First-principles data

| crystal | symmetry | case | theory | work function [eV] |
|---|---|---|---|---|
| Pd2Au4In3 | - | (001) film, about 8 Å thick (on the ordered crystal's own axes) | PBEsol | 4.70 |
| Sr2CuGe2 | - | (010)-oriented film, about 9 Å thick (on the ordered crystal's own axes), with Na for the outermost Sr | PBEsol | 3.25 |
| TaW2Mo (110) | #99 | 9.0 Å film | WC | 4.93 |
| YSc2Ni3 (110) | #123 | 6.8 Å film | HSE06 | 3.39 |
| SrZn2Al5 (100) | #71 | 10.4 Å film | PBEsol | 3.82 |
| Ta2MoN3 (10-11) | #189 | 9.7 Å film | r2SCAN+SOC | 4.01 |
| SrRu2Ge2 (010) | #70 | 7.8 Å film | rMS-RPBEl | 3.91 |
| TaPt3Ni (110) | #15 | 8.5 Å film | r2SCAN+rVV10 | 4.95 |
| Sr4Ag (010) | #43 | 11.3 Å film | EV93 | 2.25 |
| Ba5Ga (110) | #123 | 5.8 Å film | PBEsol | 2.40 |
| Hf2CN | P4/nmm | (100) surface, 8.0 Å film | r2SCAN+SOC | 3.08 |
| ZrNbNiP (010) | #11 | 5.3 Å film | HISS | 3.54 |
| TiCo2Al2 | I4mm | (110) surface, 11.9 Å film | PBEsol | 4.54 |
| Sc4SnBiN2 (11-20) | #187 | 5.0 Å film | r²SCAN | 3.42 |
| MgSc4AgZn2 (11-20) | #166 | 7.2 Å film | HSEsol | 3.96 |
| Hf2ZrC2N (11-20) | #156 | 9.8 Å film | LDA | 3.25 |